rev-vdW-DF2 run on cyclo[CH2CH2CH2CH2CH] adsorbed on Mo/Si-terminated tetragonal MoSi2(110) finished: shortest bond from adsorbate C to surface Si = 1.95 Å, longest C-C bond length within the adsorbate = 1.55 Å